Calculated properties

| compound | symmetry | system | theory | remark | result |
|---|---|---|---|---|---|
| 2H-MoTe2 | P6_3/mmc | point defect C_Te | DD-RSH-CAM | a less sure level | (0/-) defect level above the top of the valence band 0.76 eV; (0/-) defect level below the bottom of the conduction band 0.38 eV |
| 3R-MoS2 | R3m | point defect H_S, at the 3a Wyckoff position with 3 Mo nearest neighbours, average distance 2.40 Å | DD-RSH-CAM | this method missed its lab check | (+/0) defect level above the top of the valence band 0.12 eV; (+/0) defect level below the bottom of the conduction band 1.26 eV; (0/-) defect level above the top of the valence band 0.60 eV; (0/-) defect level below the bottom of the conduction band 0.78 eV |
| 3C-SiC | F-43m | point defect Va_C, minimum-energy configuration at every charge state | hybrid DFT (HSE06) | not checked against measurements | (+/0) defect level above the top of the valence band 1.78 eV; pressure derivative of the (+1/0) level position above the valence-band maximum -5 meV/GPa; rate of change with pressure of EC − ET for the (+1/0) level 3 meV/GPa |
| zinc-blende CdS | - | point defect Ta_Cd | G₀W₀@r²SCAN + r²SCAN relaxation energies | spin-orbit coupling matters here, and is left out; less sure for a partly filled d or f shell; an unsure finite-size correction; not converged with the cell's size; not checked against measurements | (3+/2+) defect level above the top of the valence band 1.36 eV |